Calculated properties

Formula & Space group & Method & Result \\
\hline
orthorhombic MgSr2P2 & #36 & HSEsol & calculated min. direct gap 2.14 eV; calculated SOC-corrected band gap 1.88 eV; density 3.32 g/cm^3; energy relative to competing phases -32 meV atom⁻¹ \\
monoclinic GaFeLa2O6 & #14 & PBEsol+DMFT at 600 K with no U on the anions & photon energy at which an insulator's DMFT absorption coefficient reaches 5 μm⁻¹ 4.0 eV; DMFT-calculated linear absorption coefficient for 633 nm light 0.0 per μm; reflectance at a wavelength of 633 nm from dynamical mean-field theory 15 %; PM-state gap in the DMFT optical-response calculation 2.9 eV; solar absorptance αs of a 200 nm thick film (DMFT) 1.5 % \\